* monoclinic hafnium(IV) oxide, Nb dopant on a Hf site adjacent to a F dopant on an O site (Nb_Hf–F_O), charge +1, spin 1/2, on the O site with 3 Hf at a mean 2.08 Å, about C1 symmetry, nucleus: O with 1 Nb at 2.14 Å and 3 Hf at 2.14 to 2.26 Å, 2.14 Å from the atom with the most spin: HSE06 ¹⁷O hyperfine coupling (Axx + Ayy + Azz)/3 0.24 MHz, ¹⁷O dipolar hyperfine coupling T (A∥ = a_iso + 2T) -4.34 MHz, quadrupolar coupling constant χ of oxygen-17 -0.96 MHz, η 0.26, net unpaired spin inside the atomic Voronoi polyhedron 0.032 electrons, PAW-sphere p spin population of the atom 0.009 electrons